thermally activated atomic layer deposition of CoSi2 on the Si termination of CoSi2(111) by alternating exposure to Co[MeC(NiPr)2]2 and then SiH4, doses: 10 Pa for 2 s then 100 Pa for 10 s, with 5 s purges, iPr-amd: N,N'-diisopropylacetamidinate
functional: a mean-field microkinetic model on r2SCAN+rVV10//rev-vdW-DF2 (worse than guessing on published processes)
remark: this model missed its lab check; growth from the precursor alone may be false; the precursor already loosens a ligand as it lands; the model has no sink for the precursor's carbon, so any that stays limits growth; the precursor may be bound too weakly, as this method favours another spin; saturation is unsure, as dense layers rebuild the surface; no growth of CoSi2, with solid SiC favoured; that may be false, as this functional puts deposition too far uphill
net Co gain per ALD cycle at a substrate temperature of 100 °C: 0.00 atoms/nm²
net Si gain per ALD cycle at a substrate temperature of 100 °C: 0.00 atoms/nm²

CoSi growth by thermal atomic layer deposition on (100)-oriented, Co/Si-terminated CoSi with alternating exposures to Co(N,N'-dimethylacetamidinato)2 (first) and SiH2I2 (second), doses: 10 Pa for 2 s then 100 Pa for 10 s, with 5 s purges, Me-amd: N,N'-dimethylacetamidinate
functional: a mean-field microkinetic model on optB88-vdW//rev-vdW-DF2 (worse than guessing on published processes)
remark: this model missed its lab check; growth from the precursor alone may be false; the precursor already loosens a ligand as it lands; the model has no sink for the precursor's carbon, so any that stays limits growth; some by-products' volatility is assumed; unlimited, CVD-like growth from an endless supply of gas, off the film's composition, with solid C favoured; the amount may depend on the film's assumed reach
net Co gain per ALD cycle at a substrate temperature of 200 °C: 5400 atoms/nm²
net Si gain per ALD cycle at a substrate temperature of 200 °C: 11000 atoms/nm²